DFT results

A sheet of InSiTe3 (C2/m) (1 layer) was studied in r²SCAN+D3(BJ), where its ionization energy equals 5.48 eV. Within HSE06 hybrid DFT, the (010) surface of orthorhombic InMgBr3 (Pnma, No. 62) (film thickness 7.8 Å) is found to have an ionization energy of 6.78 eV. Within HSE06 hybrid DFT, the (010) surface of monoclinic FrAsH (C2/m, No. 12) (film thickness 11.5 Å) is found to have an ionization energy of 2.29 eV. The (100) surface of tetragonal BiMgRb (P4/nmm, No. 129) (film thickness 12.4 Å) was studied in DFT-LDA, where its ionization energy equals 3.60 eV. Within rVV10, a sheet of TiP2O6F2 (P-3m1) (1 layer) is found to have an ionization energy of 7.96 eV. Within DFT (PBEsol), the (11-20) surface of trigonal ScY2N3 (P-3m1, No. 164) (film thickness 6.7 Å) is found to have an ionization energy of 3.02 eV. Within vdW-DF3-opt1, the (001) surface of tetragonal CsF2 (I4/mmm, No. 139) (film thickness 14.2 Å) is found to have an ionization energy of 7.42 eV. The (010) surface of orthorhombic Al3Ga2P3Sb2 (Imm2, No. 44) (film thickness 10.1 Å) was studied in DFT (PBEsol), where its ionization energy equals 4.73 eV.